DFT results

Formula, System, Method, Remark, Net s spin on the atom (in its PAW sphere) [electrons], Net p spin on the atom (in its PAW sphere) [electrons], Net d spin on the atom (in its PAW sphere) [electrons]
amorphous InGaZnO4, "Ga atom (neighbours O at 1.82, 1.88 and 1.90 Å; nearest metal Zn at 2.80 Å; 3.0 Å from the defect) with the most spin in its sphere at an O vacancy holding one H (charge 0; as H on metal; the missing O was bonded to 2 Ga and 1 Zn; nearest metals Ga at 1.9 Å, Zn at 2.5 Å, Ga at 2.9 Å, Ga at 3.0 Å and In at 3.6 Å)", HSE06 on r2SCAN geometries, a learned potential made the glass; this form is never the stable one in HSE06, 0.116, 0.122, 0.007